DFT results

DFT (LDA) predicts that sodium- and aluminum-codoped wurtzite ZnO, with 25% and 25% of cation sites occupied, respectively (stress-free, one quasi-random Zn24Na12Al12O48 cell) (remark: not checked against measurements) has a static permittivity perpendicular to c (at fixed strain) of 8.49 and a static permittivity along c (at fixed strain) of 8.97.
DFT-r2SCAN gives wurtzite GaN containing 33.3 at.% neodymium relative to total cations (stress-free, one quasi-random Ga32Nd16N48 cell) (remark: not checked against measurements) a static permittivity perpendicular to c (at fixed strain) of 13.69 and a static permittivity along c (at fixed strain) of 16.76.
r2SCAN+rVV10 gives wurtzite ZnO with Li on 8.33% of the cation sites and Y on 8.33% of the cation sites (stress-free, one quasi-random Zn40Li4Y4O48 cell) (remark: not checked against measurements) a static permittivity perpendicular to c (at fixed strain) of 9.12 and a static permittivity along c (at fixed strain) of 11.99.
DFT-HSE06 predicts that wurtzite ZnS containing 25 at.% magnesium relative to total cations (stress-free, one quasi-random Zn36Mg12S48 cell) (remark: not checked against measurements) has a static permittivity perpendicular to c (at fixed strain) of 7.65, a static permittivity along c (at fixed strain) of 8.16, an optical permittivity perpendicular to c of 4.70 and an optical permittivity along c of 4.79.
DFT-PBEsol gives wurtzite ZnS containing 4.17 at.% magnesium relative to total cations (stress-free, one quasi-random Zn46Mg2S48 cell) (remark: not checked against measurements) a static permittivity perpendicular to c (at fixed strain) of 8.58, a static permittivity along c (at fixed strain) of 9.12, an optical permittivity perpendicular to c of 5.90 and an optical permittivity along c of 6.02.
DFT (LDA) gives wurtzite ZnO with Ca on 25% of the cation sites ((0001) film at -2% biaxial strain, one quasi-random Zn36Ca12O48 cell) (remark: not checked against measurements) a static permittivity perpendicular to c (at fixed strain) of 8.46 and a static permittivity along c (at fixed strain) of 9.57.